groutite (MnO2H) (double counting: following, kelvin: 600) was studied in PBEsol+DMFT at 600 K, where its magnetic ions' share of the states at the poorer edge of the gap by DMFT, taken as 0 if there is no gap or a wide band sets it equals 65 %. Within HSE06 hybrid DFT, LuCmO3 (space group R-3) is found to have a calculated least direct gap of 4.73 eV.